1. FeBC in P63mc, (10-10) surface, 9.4 Å film: DFT-PBE DOS near E_F (about ±0.2 eV) 0.479 states/eV per atom, spin polarization around the Fermi energy -44.18 %, highest spin magnetic moment among all atomic sites 2.649 Bohr magnetons
2. MoAl12 in Im-3, (001) surface, 3.8 Å film: DFT-PBE DOS near E_F (about ±0.2 eV) 0.686 states/eV per atom
3. hexagonal Hf₃Sc in P6₃/mmc, #194, (0001) slab, 5.0 Å thick: DFT-PBE DOS near E_F (about ±0.2 eV) 1.770 states/eV per atom
4. tetragonal PbAu₂Ca₂ in P4/mbm, #127, (100) slab, 11.9 Å thick: DFT-PBEsol (remark: doubtful) DOS near E_F (about ±0.2 eV) 0.495 states/eV per atom
5. RuIr2NiAl4 in R-3m, (10-10) surface, 4.8 Å film: DFT-PBEsol DOS near E_F (about ±0.2 eV) 0.735 states/eV per atom
6. PtCu3 in Pm-3m: DFT (r2SCAN) DOS near E_F (about ±0.2 eV) 0.422 states/eV per atom
7. FeCoNi2 in Pmmm, (110) surface, 4.0 Å film: DFT-PBE DOS near E_F (about ±0.2 eV) 1.010 states/eV per atom, spin polarization around the Fermi energy -61.63 %, highest spin magnetic moment among all atomic sites 2.737 Bohr magnetons
8. trigonal MoTiN₂ in P3̄m1, #164: DFT-PBE (remark: doubtful) DOS near E_F (about ±0.2 eV) 0.270 states/eV per atom, mean Fermi speed 3.470 10⁵ m/s
9. HfMoN2 in P-6m2, (11-20) surface, 7.2 Å film: DFT (LDA) (remark: doubtful) DOS near E_F (about ±0.2 eV) 0.338 states/eV per atom
10. Re3N in P-6m2, (11-20) surface, 8.4 Å film: DFT (LDA) DOS near E_F (about ±0.2 eV) 0.675 states/eV per atom
11. TaW2Mo in C2/c, (001) surface, 9.0 Å film: r2SCAN+rVV10 DOS near E_F (about ±0.2 eV) 0.617 states/eV per atom
12. orthorhombic WTa₂CN₂ in Amm2, #38, (010) slab, 8.8 Å thick: DFT-PBEsol DOS near E_F (about ±0.2 eV) 0.456 states/eV per atom
13. orthorhombic ZrHf₂CN₂ in Imm2, #44, (010) slab, 4.6 Å thick: WC DOS near E_F (about ±0.2 eV) 0.381 states/eV per atom
14. TlBi in F-43m: DFT (r2SCAN) DOS near E_F (about ±0.2 eV) 0.215 states/eV per atom, mean Fermi speed 6.881 10⁵ m/s
15. gamma-molybdenum monocarbide, (112̄0) slab, 4.4 Å thick: DFT (r2SCAN) DOS near E_F (about ±0.2 eV) 0.584 states/eV per atom
16. hexagonal Nb₃TiC₂N₂ in P6̄m2, #187, (112̄0) slab, 4.6 Å thick: DFT-PBE DOS near E_F (about ±0.2 eV) 0.824 states/eV per atom
17. eta carbide (Fe₂C), (001) slab, 4.2 Å thick: DFT-PBEsol DOS near E_F (about ±0.2 eV) 1.023 states/eV per atom, spin polarization around the Fermi energy -59.32 %, highest spin magnetic moment among all atomic sites 2.151 Bohr magnetons
18. VNbCN in P3m1, (11-20) surface, 7.2 Å film: DFT-PBE DOS near E_F (about ±0.2 eV) 0.781 states/eV per atom
19. tetragonal MoTaN in P4/nmm, #129: DFT (LDA) DOS near E_F (about ±0.2 eV) 0.269 states/eV per atom
20. orthorhombic AlAg₃ in Pmmn, #59, (100) slab, 6.9 Å thick: DFT (LDA) (remark: doubtful) DOS near E_F (about ±0.2 eV) 0.453 states/eV per atom
21. tetragonal In₂Zn in I4/mcm, #140, (101) slab, 6.3 Å thick: DFT-PBEsol DOS near E_F (about ±0.2 eV) 0.519 states/eV per atom
22. rhombohedral ordered In₀.₅Al₀.₅Bi in R3̄m, #166, (112̄0) slab, 6.4 Å thick: rev-vdW-DF2 DOS near E_F (about ±0.2 eV) 0.737 states/eV per atom
23. tantalum hemicarbide, (10-10) film, approximately 11 Å thick, with W on the outermost Ta sites: DFT-PBEsol DOS near E_F (about ±0.2 eV) 0.573 states/eV per atom
24. monoclinic TaZrS₂Se₂ in Pm, #6: rev-vdW-DF2 DOS near E_F (about ±0.2 eV) 0.370 states/eV per atom
25. cubic CdAg₂Li in Fm3̄m, #225, (110) slab, 7.0 Å thick: r2SCAN+D3(BJ) (remark: doubtful) DOS near E_F (about ±0.2 eV) 0.363 states/eV per atom
26. TiCo2Hg in Fm-3m, (110) surface, 6.4 Å film: RPBE DOS near E_F (about ±0.2 eV) 0.840 states/eV per atom
27. Sn in Fm-3m, (111) surface, 16.4 Å film: DFT (LDA) DOS near E_F (about ±0.2 eV) 0.550 states/eV per atom
28. monoclinic molybdenum diphosphide in C2/m, #12, (100) slab, 7.4 Å thick: DFT (r2SCAN) DOS near E_F (about ±0.2 eV) 0.413 states/eV per atom
29. monoclinic tungsten diarsenide in C2/m, #12, (110) slab, 12.4 Å thick: DFT-PBE DOS near E_F (about ±0.2 eV) 0.558 states/eV per atom
30. HfNbCN in R3m, (11-20) surface, 6.3 Å film: DFT-PBEsol DOS near E_F (about ±0.2 eV) 0.428 states/eV per atom
31. IrNiGe2 in Pmn21, (100) surface, 3.6 Å film: DFT (r2SCAN) DOS near E_F (about ±0.2 eV) 0.690 states/eV per atom
32. orthorhombic copper monoselenide in Pmmn, #59: PBE+D3 DOS near E_F (about ±0.2 eV) 0.476 states/eV per atom, mean Fermi speed 5.213 10⁵ m/s